Calculations on MoNiSi2 [P4/nmm] with DFT-PBEsol yield an elastic modulus C$_{33}$ of 321.7 GPa, an elastic modulus C$_{44}$ of 136.9 GPa, a ν (Hill average) of 0.264, an isotropic aggregate V$_P$ of 7.316 km s⁻¹, a v$_t$ (polycrystal) of 4.144 km s⁻¹ and an elastic Debye temperature θ$_D$ of 586.5 K.
Calculations on Pt2AuAl [P4/mmm] with optB88-vdW yield an elastic modulus C$_{33}$ of 267.2 GPa, an elastic modulus C$_{44}$ of 93.08 GPa, a ν (Hill average) of 0.333, an isotropic aggregate V$_P$ of 4.260 km s⁻¹, a v$_t$ (polycrystal) of 2.130 km s⁻¹ and an elastic Debye temperature θ$_D$ of 283.3 K.